crystal; space group; theory; result
sodium thioarsenite; R3c; DFT (PBEsol); "elastic constant C13 15.93 GPa; elastic constant C33 25.15 GPa; elastic constant C44 15.04 GPa; Poisson's ratio (Hill average) 0.266; longitudinal speed of sound in a polycrystal 4.010 km/s; transverse speed of sound in a polycrystal 2.264 km/s"
CdHgZn2S4; P3m1; DFT (PBE); "elastic constant C13 38.69 GPa; elastic constant C33 113.8 GPa; elastic constant C44 19.46 GPa; Poisson's ratio (Hill average) 0.330; longitudinal speed of sound in a polycrystal 4.139 km/s; transverse speed of sound in a polycrystal 2.083 km/s"
B3NP2; P3m1; DFT (PBEsol); "elastic constant C13 65.97 GPa; elastic constant C33 529.3 GPa; elastic constant C44 156.9 GPa; Poisson's ratio (Hill average) 0.191; Vickers hardness (empirical estimate) 23.25 GPa; longitudinal speed of sound in a polycrystal 11.42 km/s"
HfVN2; P-6m2; DFT (PBE); "elastic constant C13 146.6 GPa; elastic constant C33 578.0 GPa; elastic constant C44 106.9 GPa; Poisson's ratio (Hill average) 0.280; longitudinal speed of sound in a polycrystal 6.603 km/s; transverse speed of sound in a polycrystal 3.652 km/s"